Calculated properties

SOGGA gives a neutral As vacancy (site 2 of 3) in In2Ga4As5Sb (space group C2) (24-atom cell) a calculated occupied-unoccupied gap of 0.000 eV.
TM gives neutral V(Ga) (site 1 of 6) in indium gallium aluminum antimonide (InGa6AlSb8) (space group No. 1) (32-atom supercell) a calculated occupied-unoccupied gap of 0.000 eV.
mBEEF predicts that neutral V(Sb) (site 1 of 5) in In2Ga8P5Sb5 (space group No. 8) (40-atom supercell) has a calculated occupied-unoccupied gap of 0.000 eV.
DFT-PBEsol gives Zn substituting for Hg (site 1 of 4) in Cd3Hg4Te7 (space group Cm) (1 in 8) a calculated occupied-unoccupied gap of 0.000 eV.
DFT-HSE06 gives a neutral Zr vacancy in ZrTiSi2Se2 (space group P4mm) (48-atom cell) a calculated occupied-unoccupied gap of 0.000 eV.
HISS gives Bi(S) in LiSbS (space group No. 11) (on 1 of 8 sublattice sites) a calculated occupied-unoccupied gap of 0.167 eV, a total magnetic moment per cell of 1 μ_B and a max. atomic spin moment ms of 0.346 μ_B.
HISS gives magnesium cobalt fluoride (MgCoF4) (space group No. 65) (biaxially strained by +1% in the (001) plane (tetragonal {001})) a calculated occupied-unoccupied gap of 6.606 eV and a max. atomic spin moment ms of 2.669 μ_B.
r²SCAN+D3(BJ)-ATM gives Zn substituting for In in Sc3In3TiSe8 (space group R-3m) (1 in 6) a calculated occupied-unoccupied gap of 0.000 eV.
BEEF-vdW predicts that Ni(Ti) in half-Heusler TiPtGe (on 1 of 8 sublattice sites) (remark: doubtful: the moment doesn't fit the electron count, so bands are partly filled on this k-mesh) has a calculated occupied-unoccupied gap of 0.000 eV.
DFT-HSE06 predicts that Ru substituting for In (site 3 of 4) in In4NP2As (space group P1) (1 in 16) has a calculated occupied-unoccupied gap of 0.000 eV.
DFT-HSE06 gives Cd(Ga) (site 7 of 7) in Ga7P2As3Sb2 (space group No. 1) (on 1 of 14 sublattice sites) a calculated occupied-unoccupied gap of 0.000 eV.
DFT-HSE06 gives Ge(Al) (site 1 of 2) in indium gallium aluminum phosphide (In2Ga3Al2P7) (space group No. 160) (Ge doping level: 25%) a calculated occupied-unoccupied gap of 0.000 eV.